Computed values

Au₂ZnSnSeTe₃ (#8) by GGA-PBEsol => ΔEf -0.13 eV/atom